DFT results

crystal; space group; system; method; remark; surface energy [J/m²]; expt.
Ga₃PAsSb(112̄0) surface; P3m1, no. 156; film 8.1 angstroms in thickness; PET-OMat-S (machine-learned potential); -; 0.46; -
MnZnSe₂(101̄0) surface; P3̄m1, no. 164; film 6.5 angstroms in thickness; MACE-MPA-0 (machine-learned potential); -; 0.26; -
ordered Sr₀.₅Ca₀.₅(101) surface; P4/mmm, no. 123; film 13.4 angstroms in thickness; PET-OMat-S (machine-learned potential); -; 0.30; -
TiCrP(101̄0) surface; P6̄2m, no. 189; film 5.5 angstroms in thickness; DFT (LDA); doubtful: it includes the strain energy of another functional's geometry; 3.09; -
Ti2HfCN2; Imm2; (010) surface, 4.3 Å film; DFT-r2SCAN; -; 1.75; -
MnFe2Co; Cmmm; (010) surface, 3.9 Å film; PET-OMat-S (machine-learned potential); -; 2.36; -
ordered Mg₀.₂₅Zn₀.₇₅O(112̄0) surface; P3m1, no. 156; film 6.6 angstroms in thickness; PBEsol+D3(BJ); doubtful: it includes the strain energy of another functional's geometry; 1.55; -
monoclinic Cu2GeS3; Cc; (010) surface, 16.7 Å film; PET-MAD-S 1.6 (machine-learned potential); -; 0.48; -
Sn₂Si₃C₄Ge(112̄0) surface; P3m1, no. 156; film 3.4 angstroms in thickness; DFT-r2SCAN; doubtful: it includes the strain energy of another functional's geometry; 0.97; -
titanium dioxide-II(010) surface; -; film 11.0 angstroms in thickness; SevenNet-l3i5 (machine-learned potential); -; 0.75; TiO2 (rutile, P42/mnm): mean surface energy = 2.2 J/m² (surface enthalpy)
Cu₃Sn(0001) surface; P6₃/mmc, no. 194; film 6.3 angstroms in thickness; DFT-PBEsol; -; 1.17; -
CoFe; R-3m; (11-20) surface, 7.6 Å film; EAM (force field); -; 2.01; -
face-centered cubic platinum(111) surface; -; film 4.6 angstroms in thickness; EAM (force field); -; 1.37; Pt (Fm-3m): mean surface energy = 2.28 J/m² (solid at melting point)
ordered Sc₀.₈In₀.₂N(100) surface; C2/m, no. 12; film 9.2 angstroms in thickness; DFT-PBEsol; -; 3.31; -
platinum digermanide (PtGe₂); Pnnm, no. 58; (010) slab, film 15.7 angstroms in thickness; DFT-PBE; -; 1.02; -
ordered Cd₀.₂Zn₀.₈Se(100) surface; I4̄m2, no. 119; film 6.2 angstroms in thickness; MACE-MPA-0 (machine-learned potential); -; 0.32; -
MgMnN₂(110) surface; I4̄2d, no. 122; film 4.8 angstroms in thickness; DFT-PBEsol; doubtful; 1.45; -
CoNiB₂(100) surface; Pmn2₁, no. 31; film 8.9 angstroms in thickness; DFT (LDA); doubtful: it includes the strain energy of another functional's geometry; 3.40; -
alpha-LiAlO2; R-3m; (11-20) surface, 8.4 Å film; DFT-PBEsol; -; 2.20; -
ZnSiSb₂(112̄0) surface; R3m, no. 160; film 6.4 angstroms in thickness; r2SCAN+SOC; doubtful: it includes the strain energy of another functional's geometry; 0.44; -
Li₂Sn₅(100) surface; P4/mbm, no. 127; film 15.3 angstroms in thickness; DFT (LDA); doubtful: it includes the strain energy of another functional's geometry; 0.61; -
hexagonal tungsten trioxide(112̄0) surface; P6/mmm, no. 191; film 5.0 angstroms in thickness; DFT-PBE; -; 1.84; -
potassium bismuth sulfide (KBiS₂); P4/mmm, no. 123; (110) slab, film 11.8 angstroms in thickness; DFT-PBEsol; doubtful: the reference from which the result counts may be unsound; 0.02; -
Sc₃In₂AlN₆(100) surface; C2/m, no. 12; film 20.3 angstroms in thickness; SevenNet-0+D3(BJ) (machine-learned potential); -; 1.02; -
Be₃Mn(111) surface; Pm3̄m, no. 221; film 5.6 angstroms in thickness; DFT-PBEsol; -; 2.80; -
HfNbN₂(010) surface; C2/m, no. 12; film 7.7 angstroms in thickness; DFT-r2SCAN; doubtful: it includes the strain energy of another functional's geometry; 2.59; -
TaWO4; Cmmm; (100) surface, 10.5 Å film; DFT-PBE; -; 1.39; -
Pt2Mo-type MoNi₂(110) surface; -; film 10.5 angstroms in thickness; DFT (LDA); doubtful: it includes the strain energy of another functional's geometry; 2.76; -
NaCl-type indium phosphide(110) surface; -; film 5.9 angstroms in thickness; PET-OMAD-S (machine-learned potential); -; 0.83; InP (F-43m): surface energy = 0.86 J/m² (single crystal, (110) face, indentation bend fracture)
Ga2Al3AsSb4; Imm2; (100) surface, 4.3 Å film; DFT-PBE; -; 0.43; -
CaF2-type cobalt disilicide(111) surface; -; film 15.5 angstroms in thickness; DFT-PBE; -; 1.43; -
scandium monogermanide (ScGe); Cmcm, no. 63; (001) slab, film 16.8 angstroms in thickness; PET-OMat-S (machine-learned potential); -; 1.16; -